## W2C in P-31m, N at an interstitial site (N_i), a further low-energy defect structure, host C dislodged to an off-lattice position by N taking its site, 6 W and 1 C around the N atom, which lies 0.23 Å from the closest ideal C site
r2SCAN results
smallest ħω of the three localized N modes in a rigid host lattice: 59 meV
second-lowest of the three local vibrational mode energies of N (host atoms fixed): 65 meV
highest vibrational mode energy ħω of N (host atoms fixed): 65 meV

## beta-Ga2O3 in C2/m, S-vacancy pair (SO–VO), first O site 3-coordinate by Ga, mean 1.91 Å, second O site 3-coordinate by Ga, mean 1.87 Å, spin-only moments 1 μB (charge +1) and 0 μB (charge 0), charge +1 in a higher-lying local minimum
HISS results
remark: one charge is never the lowest (negative U); the host also self-traps holes; such values missed their lab check
vertical emission energy for radiative hole capture at charge state 0: 1.42 eV
vertical valence-band-to-defect transition energy, initial charge +1: 4.11 eV

## amorphous In-Ga-Zn-O (In:Ga:Zn = 1:2:1), Ga atom (bonded to 5 O; 3.89 Å from the defect) at interstitial H (charge -1; as H on metal; nearest metals Ga at 1.7 Å, In at 2.1 Å, Zn at 3.5 Å, Ga at 3.6 Å and Ga at 3.8 Å)
r2SCAN results
remark: not checked against measurements; a learned potential made the glass; usually not the lowest form at this charge; includes a lasting rearrangement of the glass; without the cell's charged background, about 0.2 eV higher per unit of positive charge; with the core hole its sign may differ
ΔEB(Ga 1s, initial state) with respect to the pristine-film Ga average: -0.24 eV
defect-induced initial-state shift in the Ga 1s binding energy of the same atom: 0.07 eV

## Ta2O5 (amorphous, OH coverage 4.7 nm⁻²), reaction O-AlMe2* + H2O → O-AlMe(OH)* + CH4 (co-reactant's ligand exchange; following O-H* + AlMe3 → O-AlMe2* + CH4; the grafted Al is bonded to one O and one OH of the surface), calculated in a cell of 1.27 square nanometers
r2SCAN+rVV10 results
remark: one patch of a glass that a learned potential made
length of the newly formed Al–O bond in the product: 1.73 angstrom
length of the newly formed H–O bond in the product: 0.97 angstrom

## GaSb in F-43m, interstitial Zn at the Sb core of the 90° Shockley partial, Burgers vector 1/6⟨112⟩, line along ⟨110⟩, glide plane (111), core structure: glide set, with the double-period reconstruction, one defect per 17.3 Å of line
HSE06 on r2SCAN geometries results
remark: the same calculation in r2SCAN missed its lab check in Si; the core shifts or is rebuilt, so it depends on the defects' spacing; includes the potential of a charged line, which depends on the cell; an electronic state is unsure
binding energy to the dislocation (positive = attractive) for a mid-gap Fermi level, charge state -2 at the core and 0 in the bulk: 1.07 eV

## Al3Ti in I4/mmm, C-vacancy pair (C_i–V_Al), Al vacancy at Wyckoff 2b, D0_22 structure
r2SCAN results
remark: another form has nearly the same energy
relaxation volume in a 256-site supercell: 3.0 Å³
shortest defect–Ti distance: 2.00 angstrom
C–vacancy-centre distance: 1.88 angstrom
QTAIM charge of the C defect atom: -2.66 e

## uncovered GaAs (110) crystal face, etch step (*As)(*Br)GaBr2 → the surface without it + GaBr3(g) (GaBr3 leaving; once the site has reacted with 3 Br2), computational cell spanning 1.35 nm² in the surface plane
r2SCAN+rVV10 results
remark: not checked against measurements; no saddle was found
activation energy barrier: 1.11 eV

## bare TiN(100), one impact of a neutral 5 eV H atom, incident along the normal, aimed at a point 0.1 Å from the highest Ti atom, on a line that passes 0.10 Å from Ti 0.2 Å below the top and 0.10 Å from N 2.2 Å below the top, slab at 0 K, depths below the host's highest atom, negative above it
r2SCAN molecular dynamics results
remark: one trajectory, not a mean; leaves out the loss to the electrons, which may be larger
slab kinetic energy at 11 fs: 0.25 eV
slab kinetic energy at 52.2 fs: 0.14 eV

## α-quartz SiO2(10-10) with 7.6 vicinal silanols per nm², etch step (*O)SiF3 + HF(g) + HF(g) → *OH + HF(g) + SiF4(g) (HF breaking the last Si-O back bond, with a second HF as the proton's relay; once the site has reacted with 2 HF), 1.31 nm² cell
rev-vdW-DF2//r2SCAN+rVV10 results
remark: not checked against measurements
E(slab with both reactants co-adsorbed) − E(slab) − ΣE(isolated molecules): -1.15 eV
ΔE (separated reactants → separated products): -0.30 eV
final-state energy relative to the separated reactants (products still adsorbed): -0.73 eV
desorption energy E_des of both gas-phase products: 0.43 eV

## gas-phase dissociative ionization e⁻ + ZrCp(NMe2) → Zr(NMe2) + Cp⁺ + 2 e⁻
CCSD(T)//ωB97X-D3(BJ) results
remark: not checked against measurements; a ground state's spin is unsure
0 K thermochemical threshold energy: 12.80 eV

## the aqueous cleavage of the Si-N bond of Si(OPO(OH)2)(OH)2-NHSiH3 (a cluster model of nitride in phosphoric acid) by two HF, 3 further explicit waters, etchant at 1 mol/L, its parts already together, associative path
r2SCAN-D4/SMD//B3LYP-D4 results
remark: this method missed its lab check; the change with temperature is unreliable; ωB97M-V's Si-N barriers are far below those from measured etch rates
decadic logarithm of the Eyring–Polanyi rate per bond in s⁻¹ at 80 °C with the pre-formed etchant complex at 1 mol dm⁻³: 7.5

## tetragonal-phase (P4mm) KNbO3(001) with NbO2-terminated SrNbO3(001) top and bottom contacts shorted together, 17 cation planes thick, ending in KO, cubic perovskite SrNbO3 strained to fit the film, started as one domain, polarity named as it started, planes counted from the interface that the polarization points away from
r2SCAN+rVV10 results
remark: not checked against measurements; the film split into two opposed domains, so its polarization and field are only means
Bader charge averaged over the cations in cation plane 7: 0.83 e
Bader charge averaged over the cations in cation plane 8: 2.82 e
Bader charge averaged over the cations in cation plane 9: 0.83 e
Bader charge averaged over the cations in cation plane 10: 2.80 e
Bader charge averaged over the cations in cation plane 11: 0.83 e
Bader charge averaged over the cations in cation plane 12: 2.81 e

## the W adatom on Si/W-terminated C11b WSi2(103), ideal cut
PBEsol results
remark: not checked against measurements; its lowest form is W on Si's site plus Si adatom; this ideal face wouldn't be stable in equilibrium; may not be converged with the cell's size
effective energy of formation at 300 °C with respect to the bulk stoichiometric crystal: 1.85 eV

## Si-Si bond rupture of Si(OH)F-Si under attack by water (with help from NH3) in aqueous solution, on an edge of a ten-atom cage of silicon with H caps, as on a (100) face (cluster model), associative attack at 1 molar etchant, with 3 more water molecules included explicitly
ωB97M-V/SMD//B3LYP-D4 results
remark: this method missed its lab check
largest free energy barrier at 25 °C measured from the reactants or any preceding minimum: 42.5 kJ mol⁻¹
lg(k/s⁻¹) per bond from Eyring theory at 25 °C and c(etchant) = 1 mol/L: 5.3
base-10 logarithm of the second-order rate constant per bond in L/(mol·s) from the Eyring equation at 25 °C and infinite dilution: 5.3

## bare C54-phase TiSi2(001), surface Ti atom (bonded to 6 Si, and to O of the adsorbate; 0.1 Å below the adsorbate-free surface's top heavy atom) beside reacted Mo(CO)6 (split into C6MoO5 (on Si and Ti) and O (on Si and Ti)), adsorbed at an areal density of 0.64/nm²
RPBE ΔSCF on r2SCAN+rVV10 geometries results
remark: its lab check passed, but had no case like this; the thin slab distorts; the surface is metastable, as it has a lower form; its calibration, in a metal, may not carry over; other products may be lower
Ti 2p3/2 binding energy (referenced to the Fermi level, calibrated to one measured line): 453.80 eV

## wurtzite AlN in P6_3mc, C-Sc pair (CN–ScAl), charge 0, spin 1/2, about C3v symmetry, nucleus: Al with 4 N at 1.88 to 1.89 Å, 4.24 Å from the atom with the most spin, mean of 6 alike
DD-PBE0 on HSE06 geometries results
remark: the isotropic part lacks core polarization
isotropic component of the aluminum-27 hyperfine interaction: 0.61 MHz
²⁷Al anisotropic hyperfine constant b (A∥ = a + 2b): 0.47 MHz

## reaction Mo(C6H6)2* → Mo(C6H6)* + C6H6* on Si-terminated tetragonal MoSi2(112) precovered with 6.1 Cl per nm², 1.65 nm² of surface per periodic cell
RPBE//rev-vdW-DF2 results
remark: the surface itself rearranges; includes a transfer of charge that depends on the cell, and is probably overstated; the barrier may be too high, as the path starts above the reactants' lowest state; the layer rearranges into a higher form than its reference, and a lower one may exist; the search may have missed a lower arrangement of the layer; may include a further rebuilding of the surface; only an estimate, as no saddle converged
reaction barrier measured from the adsorbed reactant: 3.88 eV

## near-interface V_N–Cl defect in the Al2O3/Al0.25Ga0.75N(0001) stack, distance from interface 1 1.5 Å, within Al0.25Ga0.75N, (0001) Ga-face in contact with Al2O3
r2SCAN results
remark: one site in one model; the defect moves or rebonds away from this site; a lower state of another sort isn't counted; not checked against measurements
binding energy (BE) relative to gas-phase atomic Cl (EF − E_VBM = 0 in Al0.25Ga0.75N, positive means bound): 1.35 eV

## B–O bond cleavage in B(OH)2-OSi(OH)3 (a borosilicate glass cluster model) by HF2⁻ in aqueous solution, no further explicit solvent waters, etchant at 1 M, associative pathway
DLPNO-CCSD(T)/CBS//B3LYP-D4 plus ωB97M-V/SMD solvation results
remark: this method missed its lab check; with so few waters the barrier may be far off
largest free energy barrier at 25 °C measured from the reactants or any preceding minimum: 59.4 kJ mol⁻¹
lg(k/s⁻¹) per bond from Eyring theory at 25 °C and c(etchant) = 1 mol/L: 2.4

## SiH2(NEt2)2 adsorbed on fluorinated rutile TiO2(110), with 5.2 terminal F and 5.2 bridging F per nm², coverage 0.65 per nm², reacted: SiC8H22N2F (with F from the surface, unbound), 1 Si-H bond opened and 1 N-H bond formed
RPBE-D3//r2SCAN+rVV10 results
remark: not checked against measurements; electrons probably enter the slab's conduction band, so it's sensitive to the cell and method; depends on the slab's thickness; the surface is metastable, as it has a lower form; other products may be lower
reactive adsorption energy from the gas (negative if exothermic): -3.50 eV

## amorphous InGaZnO4 with one O atom replaced by F, O site originally coordinated by Ga (1.82 Å), Zn (2.01 Å) and In (2.11 Å)
DD-PBE0 results
remark: a learned potential made the glass; not checked against measurements; one site in one model; includes a lasting rearrangement of the glass
Fermi level, counted upwards from the conduction band minimum, at which the ion takes two electrons and parts into a neutral O vacancy and a distant ion (charge +1): -0.07 eV

## zinc-blende SiGe, Si-site Au (AuSi), ordered alloy, total magnetic moment 0 μB for q = -1 and 1 μB for q = -2
HSE06 results
remark: the spin is unsure; the same atoms are lower as another defect; such values missed their lab check
spectral width of the emission at T = 0 K (h⁺ capture, initial q = -2): 0.09 eV

## amorphous Ga-Zn mixed oxide with a molar Ga-to-Zn ratio of 1:2, Ga atom (bonded to 4 O; 1.92 Å from the defect) at an O vacancy (charge +2; the missing O was bonded to 1 Ga and 2 Zn; nearest metals Zn at 1.8 Å, Ga at 1.9 Å, Zn at 2.2 Å, Ga at 3.1 Å and Zn at 3.4 Å)
LAK on r2SCAN geometries results
remark: such values missed their lab check; a learned potential made the glass; includes a lasting rearrangement of the glass
C_Q(⁷¹Ga): -29.7 MHz

## pristine Ir(111) surface, reaction SiMe3(NMe2) → SiMe3* + NMe2* (dissociative adsorption), cell cross-section 1.02 nm² parallel to the surface
rev-vdW-DF2//r2SCAN+rVV10 results
remark: r2SCAN+rVV10 missed its lab check on barriers; a structure isn't fully relaxed
Ea (relative to the adsorbed state): 1.05 eV
ETS − E(separated reactants): -0.04 eV
backward barrier from an intermediate: 1.28 eV
energetic span δE, max(Ej − Ei) with state j after state i: 1.05 eV